Simulation summary

Ag2ZnSiO4 (space group Pc), neutral Si vacancy, Si-rich by r2SCAN -> formation energy E_f 11.45 eV
stannite Cu2ZnGeS4 (space group I-42m, #121), neutral Ge vacancy defect (Vac_Ge), Ge-rich chemical potentials by r2SCAN (remark: ends as Cu on Ge's site beside a vacancy of Cu) -> formation energy E_f 2.16 eV
LiZn(CO3)(OH) (space group Pmn21, #31), neutral Zn vacancy defect (Vac_Zn), Zn-rich chemical potentials by r2SCAN (remark: ends as Li on Zn's site, 4.8 Å from a vacancy of Li) -> formation energy E_f 6.41 eV
InSiS3 (space group P-31m, #162), neutral In vacancy defect (Vac_In), In-rich chemical potentials by r2SCAN+rVV10 (remark: ends as another defect, in which one Si atom has moved into the empty site) -> formation energy E_f 3.75 eV
L12 NbRu3 (space group Pm-3m, #221), neutral Nb vacancy defect (Vac_Nb), Nb-rich chemical potentials by r2SCAN (remark: ends as Ru on Nb's site, 4.7 Å from a vacancy of Ru) -> formation energy E_f 3.47 eV
AgPdF6 (space group P-1), neutral Pd vacancy, Pd-rich by r2SCAN (remark: ends as Ag on Pd's site beside a vacancy of Ag) -> formation energy E_f 6.75 eV
Lu2MnS4 thiospinel, neutral Lu vacancy defect (Vac_Lu), Lu-rich chemical potentials by r2SCAN (remark: ends as Mn on Lu's site, 4.5 Å from a vacancy of Mn) -> formation energy E_f 8.02 eV
ScNiC2 (space group P4/nmm), neutral Sc vacancy, Sc-rich by r2SCAN (remark: ends as Ni on Sc's site beside a vacancy of Ni) -> formation energy E_f 4.90 eV
ordered NiGe0.5Si0.5 (space group P21/m, #11), neutral Si vacancy defect (Vac_Si), Si-rich chemical potentials by r2SCAN (remark: ends as Ge on Si's site, 4.6 Å from a vacancy of Ge) -> formation energy E_f 1.79 eV
Zr4Ni2N (space group Fd-3m), neutral Zr vacancy, site 16c at 0 0 0, Zr-rich by r2SCAN (remark: ends as Ni on Zr's site, 4.6 Å from a vacancy of Ni) -> formation energy E_f 2.81 eV
KBa4Sb3O (space group I4/mcm, #140), neutral Ba vacancy defect (Vac_Ba), Ba-rich chemical potentials by r2SCAN+rVV10 (remark: ends as K on Ba's site beside a vacancy of K) -> formation energy E_f 4.12 eV
β-AgGaO2, neutral Ga vacancy defect (Vac_Ga), Ga-rich chemical potentials by r2SCAN (remark: ends as Ag on Ga's site beside a vacancy of Ag) -> formation energy E_f 7.53 eV
ZrMoSi (space group Pnma), neutral Zr vacancy, Zr-rich by r2SCAN (remark: ends as Mo on Zr's site, 3.4 Å from a vacancy of Mo) -> formation energy E_f 3.98 eV
ordered Ge0.5Si0.5S2 (space group I-4, #82), neutral Ge vacancy defect (Vac_Ge), Ge-rich chemical potentials by r2SCAN (remark: ends as Si on Ge's site beside a vacancy of Si) -> formation energy E_f 3.52 eV
delafossite CuScO2 (space group R-3m, #166), neutral Sc vacancy defect (Vac_Sc), Sc-rich chemical potentials by r2SCAN (remark: ends as Cu on Sc's site, 4.7 Å from a vacancy of Cu) -> formation energy E_f 9.40 eV
kyanite (Al2SiO5) (space group P-1), neutral Si vacancy, site 2i at 0.21 0.7 0.07, Si-rich by r2SCAN -> formation energy E_f 14.44 eV